compound  symmetry  case  method  remark  result
Tl2SnTe3  C2/m  +1.2% biaxial strain in the (001) plane  HSE06@PBE  -  calculated band gap 0.4 eV
CsTlNb2O7  P4/mmm  -  PBEsol  doubtful  density of states within about 0.4 eV of the Fermi level 0.289 states/eV per atom
NiCuZn2  Pmmm, no. 47  +2.4% biaxial strain in the (010) plane  AM05  -  density of states within about 0.2 eV of the Fermi level 0.392 states/eV per atom; mean Fermi velocity 6.826 10⁵ m/s; energy relative to the unstrained cell 2.500 meV/atom; mean in-plane stress, positive in tension 0.816 GPa
ordered CdTe0.5S0.5  P4/mmm, no. 123  -  MACE-MPA-0 (machine-learned potential)  without LO-TO splitting  highest zone-center phonon 151 cm⁻¹